Simulation summary

Compound  Space group  Theory  Remark  Top optical phonon [cm⁻¹]
beryllium cadmium zinc selenide BeCdZn2Se4  R3m, no. 160  SevenNet-0 (machine-learned potential)  without LO-TO splitting  513
tritin tetranitride (Sn3N4)  R-3m, no. 166  BEEF-vdW  without LO-TO splitting  595